Simulation summary

| Crystal | Space group | System | Theory | Remark | Result |
|---|---|---|---|---|---|
| a-InGaZnO₄ obtained at a quenching rate of 270 K ps⁻¹ | - | Zn atom (bonded to 3 O; to 4 O without the defect; 2.38 Å from the defect) at an O vacancy holding two H (charge +2; as one H on metal and a hydroxyl; the missing O was bonded to 1 In, 1 Ga and 2 Zn; nearest metals Ga at 1.8 Å, In at 2.1 Å, Zn at 2.4 Å, Zn at 2.5 Å and In at 3.5 Å) | r2SCAN | such values missed their lab check; a learned potential made the glass | ⁶⁷Zn NQCC (C_Q) 44.6 MHz; quadrupolar asymmetry 0.71 |
| gas-phase reaction Rh(acac)(cod) → Rh(CH3)(cod) + CH3C(O)CHCO | - | acac: acetylacetonate, cod: 1,5-cyclooctadiene | rev-vdW-DF2//PBE0-D3(BJ) | not checked against measurements | enthalpy change for the reaction at 298 K 286.4 kJ mol⁻¹ |
| the reaction MoF* → Mo* + F* on Si-terminated Mo3Si(110) | - | - | rev-vdW-DF2 | the saddle has no imaginary mode on a rigid slab; an earlier saddle may be higher | dTS(Mo-F), breaking bond 4.24 Å; transition-state net Bader charge of the adsorbate -0.76 e; ZPE correction to the forward barrier 0.00 eV |
| cubic Li₂IrIn | F4̄3m, cubic | (110)-oriented single crystal, current direction [11̄0], completely diffuse boundary scattering at the surfaces | r2SCAN + a Boltzmann size-effect model | not checked against measurements; its bulk resistivity comes from a calculation that missed its lab check | electrical resistivity as a 5 nm thin film at 295 K 14.5 micro-ohm cm; electrical resistivity as a 10 nm thin film at 295 K 11.3 micro-ohm cm; electrical resistivity as a 20 nm thin film at 295 K 9.47 micro-ohm cm |
| HCHO adsorbed on Ir(111) already carrying 3.9 CH adsorbates per square nanometre | - | lateral cell area: 1.03 nm² | rev-vdW-DF2 | - | minimum bond length from adsorbed-species carbon to surface iridium 2.16 Å; minimum bond length from adsorbed-species oxygen to surface iridium 2.00 Å; d_max(C-H) within the adsorbate 1.11 Å; C-O bond length of the adsorbed species 1.38 Å |
| single Co adatom on free-standing graphene containing a reconstructed V2(555-777) divacancy | - | - | rev-vdW-DF2 on r2SCAN+rVV10 geometries | not checked against measurements | ΔE‡ for passage through the sheet, relative to the landing site 1.69 eV |
| amorphous multicomponent oxide with In, Ga and Zn cations in a mole ratio of 1:3:6 | - | O atom (bonded to 4 Zn at 1.93 to 2.15 Å), defect-free quenched configuration #4 | r2SCAN with semicore states | such values missed their lab check; a learned potential made the glass; the sign means little, as η is near 1 | ¹⁷O quadrupole coupling C_Q (eQV_zz/h) 2.04 MHz |
| cubic Si | Fd3̄m, cubic | [111] compression with full transverse and shear relaxation | PBEsol | not checked against measurements | theoretical compressive strength at the first true-stress peak 22.1 GPa; compressive engineering strain at peak stress 18 % |
| surface reaction Al(C₂H₅)Cl_ads → Al(C₂H₅)_ads + Cl_ads on NiAl(110), Al/Ni termination | - | - | harmonic transition-state theory on optB88-vdW//rev-vdW-DF2 | the same calculation in rev-vdW-DF2 missed its lab check on barriers; no saddle was found on the path | 200 °C forward rate constant, log10(k/s⁻¹) 8.0; 300 °C forward rate constant, log10(k/s⁻¹) 9.0; 400 °C forward rate constant, log10(k/s⁻¹) 9.7 |
| Ruddlesden-Popper-type Ba₃Ti₂O₇ | - | (001) film at +2% biaxial strain, space group Fmm2, the ideal Ruddlesden-Popper cell's axes a ≤ b | r2SCAN+rVV10 | this method missed its lab check; r2SCAN+rVV10 missed a lab check of how strain shifts anatase's soft mode | soft-mode frequency (E ∥ a) 154 cm⁻¹; soft-mode wavenumber along b 154 cm⁻¹; soft-mode frequency ωs in the c direction 183 cm⁻¹; soft-mode fraction of the ionic dielectric tensor component ε_ion,aa 0.29; fractional soft-mode contribution to ε_ion along b 0.29; soft-mode fraction of the ionic dielectric constant along c 0.32 |
| β-Si₃N₄ | - | Se(N), site: N 2c (3-fold axis), charge state: +1, 1E20 defects/cc, w/o free-carrier scattering, directional avg. | r2SCAN + T-matrix and Boltzmann transport | this method missed its lab check on dopants that give free carriers; the defect's scattering is probably a little low; this method makes the pure crystal's conductivity far too high | κ_lat at 300 K with boundary scattering (L = 20 nm) 18.5 W/(m·K); κ_lat at 300 K with boundary scattering (L = 100 nm) 35.8 W/(m·K); κ_lat at 300 K with boundary scattering (L = 1000 nm) 57.4 W/(m·K) |
| unsupported 8-cation-layer ZrO₂ (011) slab cleaved from the monoclinic P21/c phase | - | each surface carrying 3 added HF per 38 Å² | r2SCAN+rVV10 | not checked against measurements | CN_eff (cation layer 1 from the surface, two-face average) 6.4; CN_eff (cation layer 2 from the surface, two-face average) 6.5; CN_eff (cation layer 3 from the surface, two-face average) 6.6; CN_eff (cation layer 4 from the surface, two-face average) 6.6 |
| interface joining the (111) face of fcc iridium to the (110) face of CsCl-type NiAl | - | bottom layer first, 13 lower to 7 upper surface cells, strain at most 1.4%, close-packed rows parallel | r2SCAN | an idealized interface | interface interlayer spacing, Ir below, NiAl above 2.16 Å; shortest Ir–Al bond across the interface of lower Ir and upper NiAl 2.49 Å; shortest Ir–Ni bond across the interface of lower Ir and upper NiAl 2.54 Å |
| free-standing slab model of the (101) surface of polar orthorhombic Pmn2_1 HfO₂ containing 2 cation layers | - | orientation given for a 3.4 × 5.1 × 3.8 Å bulk cell, uncapped, face labels follow the film's initial, as-cut polarization | one-shot HSE06 on r2SCAN+rVV10 orbitals and geometries | not checked against measurements; the film left that phase as it relaxed, and what it became depends on the search | slab energy in excess of the bulk crystal divided by the total area of both surfaces 1.173 J/m²; ΔE vs. bulk monoclinic (P21/c) 1092.7 meV per cation |
| a-SiO₂ (4.1 OH/nm²) | - | band of the bend of OH bonded to Si (mixed with the Si-O stretch of OH bonded to Si; motion of the slab's own bonds; the lower in wavenumber of 2 such; one mode per cell) at the reacting site before the step O-SiHCl2* + H2O → O-SiHCl(OH)* + HCl (earlier: SiHCl3 binds at O-H and loses Cl as HCl), A_cell = 1.5 nm² | rev-vdW-DF2 | not checked against measurements; one small patch, and a learned potential made the glass | IIR per cell (E ⊥ surface) 1.5 km/mol |
| Cl–Si bond cleavage in adsorbed SiCl on Mo(321), leaving Cl* and Si* | - | - | r2SCAN+rVV10//rev-vdW-DF2 | not checked against measurements | energy change of the surface reaction, each species adsorbed on its own -1.53 eV |